DFT results

Calculations on Ag2NiO3 (space group C2/m) with r2SCAN+U yield a bulk modulus of 138 GPa.